First-principles data

According to DFT (r2SCAN), Ba3Cu2H8 (space group R-3m) has a ΔHf of -0.47 eV per atom.
According to DFT (r2SCAN), pašavaite (Pd₃Pb₂Te₂) has a ΔHf of -0.41 eV per atom.
At the r2SCAN+rVV10 level, tetragonal CdBeSiSe₄ (space group I4̄, tetragonal) shows a ΔHf of -0.68 eV per atom.
According to DFT-PBEsol, monoclinic TiMoRu₂P₂ (space group P2₁/m, monoclinic) has a ΔHf of -0.87 eV per atom.
At the DFT (r2SCAN) level, tetragonal ReAl₂ (space group I4/mmm, tetragonal) shows a ΔHf of -0.29 eV per atom.
According to r2SCAN+rVV10, orthorhombic Ba₂ZnN₂ (space group Ibam, orthorhombic) has a ΔHf of -0.46 eV per atom.
According to DFT (r2SCAN), cubic Mg₂PtZn (space group Fm3̄m, cubic) has a ΔHf of -0.55 eV per atom.
At the DFT (r2SCAN) level, cubic Y₄Sn₃ (space group I4̄3d, cubic) shows a ΔHf of -0.89 eV per atom.
At the DFT-PBEsol level, monoclinic Rh₂GeTe (space group P2₁/c, monoclinic) shows a ΔHf of -0.45 eV per atom.
According to DFT (r2SCAN), cubic NaLiPtSn (space group F4̄3m, cubic) has a ΔHf of -0.47 eV per atom.
According to DFT (r2SCAN), VMo3S7 (space group R3) has a ΔHf of -0.95 eV per atom.
According to DFT (r2SCAN), orthorhombic ZrGeSi (space group Cmcm, orthorhombic) (spin-unpolarized) has a ΔHf of -0.65 eV per atom.
According to DFT (r2SCAN), tetragonal calcium nickel nitride (space group P4₂/mmc, tetragonal) has a ΔHf of -0.76 eV per atom.
At the r2SCAN+rVV10 level, trigonal ZnGeWO₆ (space group P312, trigonal) shows a ΔHf of -1.98 eV per atom.
At the DFT-PBE level, orthorhombic Hf₂Pd₃Au₃ (space group Pmm2, orthorhombic) shows a ΔHf of -0.66 eV per atom.
According to DFT-PBE, cubic NbTc (space group Pm3̄m, cubic) has a ΔHf of -0.35 eV per atom.